Task: estimate the DFT-r2SCAN result for Al2VNb in #139.
Answer: bandwidth of hyperbolic dispersion 0.00 eV and mean interband ε″ (800–2500 nm) 48

Q: What does DFT-r2SCAN give for CaPd2Sn2 in C2/m?
A: The bandwidth of hyperbolic dispersion is 0.00 eV and the mean interband ε″ (800–2500 nm) is 25.

Q: What does r²SCAN+rVV10 give for Bi4GaSr2 in #139?
A: The bandwidth of hyperbolic dispersion is 0.22 eV and the mean interband ε″ (800–2500 nm) is 27.

Q: What does DFT-r2SCAN give for Sn2MgSr in #123?
A: The bandwidth of hyperbolic dispersion is 0.00 eV and the mean interband ε″ (800–2500 nm) is 36.

Q: What does DFT-r2SCAN give for TiCo2 in P63/mmc?
A: The bandwidth of hyperbolic dispersion is 0.00 eV and the mean interband ε″ (800–2500 nm) is 61.

Task: estimate the DFT-r2SCAN result for Ga4Pt5Y2 in #69.
Answer: bandwidth of hyperbolic dispersion 0.00 eV and mean interband ε″ (800–2500 nm) 36

Q: What does DFT-r2SCAN give for Au2PtY3 in #123?
A: The bandwidth of hyperbolic dispersion is 0.00 eV and the mean interband ε″ (800–2500 nm) is 21.

Task: estimate the DFT-r2SCAN result for FeCrLaC2 in #119.
Answer: bandwidth of hyperbolic dispersion 0.00 eV and mean interband ε″ (800–2500 nm) 31

Task: estimate the DFT-r2SCAN result for Zn4Ni in #87.
Answer: bandwidth of hyperbolic dispersion 0.00 eV and mean interband ε″ (800–2500 nm) 42

Task: estimate the DFT-r2SCAN result for Ag3PtLa2 in #25.
Answer: bandwidth of hyperbolic dispersion 0.00 eV and mean interband ε″ (800–2500 nm) 36

Task: estimate the DFT-r2SCAN result for ZnPt2Mg2 in #71.
Answer: bandwidth of hyperbolic dispersion 0.00 eV and mean interband ε″ (800–2500 nm) 13

Q: What does DFT-r2SCAN give for Al4Pd3MgLa2 in #115?
A: The bandwidth of hyperbolic dispersion is 0.00 eV and the mean interband ε″ (800–2500 nm) is 37.

Q: What does DFT-r2SCAN give for Sn2Pt2Mg in #59?
A: The bandwidth of hyperbolic dispersion is 0.00 eV and the mean interband ε″ (800–2500 nm) is 29.

Task: estimate the DFT-r2SCAN result for Pt2IrSc5 in #55.
Answer: bandwidth of hyperbolic dispersion 0.00 eV and mean interband ε″ (800–2500 nm) 34

Q: What does DFT-r2SCAN give for Rh5YAs2 in #71?
A: The bandwidth of hyperbolic dispersion is 0.00 eV and the mean interband ε″ (800–2500 nm) is 38.

Q: What does DFT-r2SCAN give for SnAg4Mg2 in #71?
A: The bandwidth of hyperbolic dispersion is 0.00 eV and the mean interband ε″ (800–2500 nm) is 41.